Computed values

r2SCAN with HSE06 band edges predicts that a sulfur self-interstitial in cubic HfOS (P213) (in the growth environment that most promotes this defect) has a formation energy with Fermi level at valence band top (charge +2) of 2.37 eV, a formation energy with Fermi level at valence band top (charge +1) of 3.16 eV, a formation energy with Fermi level at valence band top (charge 0) of 3.73 eV, a formation energy with Fermi level at valence band top (charge -1) of 7.57 eV and a formation energy with Fermi level at valence band top (charge -2) of 9.81 eV.
r2SCAN+rVV10 with HSE06 band edges gives Ba vacancy in rock-salt BaTe (Fm-3m) a unpaired electrons (charge -1) of 1 and a unpaired electrons (charge -2) of 0.00.
r2SCAN gives platinum diffusing interstitially in ordered zinc blende In0.5Ga0.5As (+1 charge state, unpaired electrons: 1) (remark: The search reached its limit of time before it had tried every likely hop, so a lower path is likelier than usual) a migration barrier (at least along [1 -1 0]) of 0.74 eV and a upper bound on the migration barrier (in all three dimensions) of 0.80 eV.
HSE06 gives a (0 1 0)-oriented orthorhombic CaGaO4B surface (Ccc2) (top layer O, then Ca, from the bulk band edges) an ionization energy of 7.30 eV.